{"formula": "CHCl3 (trichloromethane)", "sg": "P6_3", "case": "at p = 3 GPa", "xc": "DFT (LDA)", "cell volume per atom [Å3/atom]": 15.6}
{"formula": "IrCuAl2", "sg": "Cmme", "case": "-1.6% uniaxial strain along [010]", "xc": "r2SCAN+D3(BJ)", "cell volume per atom [Å3/atom]": 13.0}
{"formula": "In2O2Te", "sg": "I4/mmm", "xc": "SCAN+rVV10", "cell volume per atom [Å3/atom]": 17.4}
{"formula": "FeCoNi", "sg": "Pnma", "xc": "PET-OMat-S (machine-learned potential)", "cell volume per atom [Å3/atom]": 10.7}
{"formula": "ordered Mg1.5Cd0.5SnS3", "sg": "P4mm", "xc": "r2SCAN+rVV10", "cell volume per atom [Å3/atom]": 24.6}
{"formula": "Al4Se4BrClI2", "sg": "P1", "xc": "vdW-DF2", "cell volume per atom [Å3/atom]": 33.2}
{"formula": "Ti3Sn", "sg": "Pm-3m", "case": "biaxially strained by -2.4% in the (110) plane", "xc": "rev-vdW-DF2", "cell volume per atom [Å3/atom]": 17.1}
{"formula": "FeNi9Zn2", "sg": "P4/mmm", "case": "biaxially strained by -2% in the (001) plane", "xc": "DFT-PBEsol", "cell volume per atom [Å3/atom]": 10.6}